Formula & Symmetry & System & Method & Result \\
\hline
NiPt & - & thin (110)-oriented layer, ~8 Å slab cut parallel to {100} of the cubic parent structure, with Au occupying the outermost Pt sites & DFT-PBE & mean nearest-neighbour distance 2.584 Å; z$_{max}$ − z$_{min}$ of the atomic positions 6.056 Å; nearest-neighbour distance from a substitution site to the rest of the slab 2.659 Å \\
TaMoN & P4/nmm, no. 129 & O incorporated on the N sublattice (O$_{N}$), on 1 of 8 sublattice sites & DFT-r2SCAN & cell length a 3.086 Å; lattice parameter c 7.829 Å; average distance from the impurity site to the 6 nearest atoms 2.273 Å; ΔV$_{atom}$/V$_{atom}$ 0.301 % \\
AlB$_{2}$P$_{3}$(11-20) slab & P3m1, no. 156 & 3.4 Å thin film & PBE+D3 & valence band maximum below the vacuum level 5.66 eV \\
sinoite (disilicon dinitride oxide) & - & (110) slab, 4.7 Å thin film & DFT (LDA) & valence band maximum below the vacuum level 7.03 eV \\
ordered Cd$_{0.6}$Zn$_{0.4}$S(010) slab & Cm, no. 8 & 5.9 Å thin film & DFT-PBEsol & conduction band minimum below the vacuum level 3.96 eV \\
Ta$_{2}$AgCu$_{3}$ & P3m1, no. 156 & - & WC & density of states N(E) averaged over approximately E$_{F}$ ± 0.4 eV 0.575 states/eV per atom \\
4H-carborundum & - & Al incorporated on the Si sublattice (Al$_{Si}$) (site 1 of 2), on 1 of 16 sublattice sites & DFT-r2SCAN & cell length a 3.084 Å; lattice parameter c 10.13 Å; average distance from the impurity site to the 4 nearest atoms 1.973 Å; ΔV$_{atom}$/V$_{atom}$ 1.036 % \\
YIn$_{2}$Ga$_{3}$N$_{6}$ & P31m, no. 157 & - & PET-OMAD-S (machine-learned potential) & volume per atom 13.8 Å3/atom \\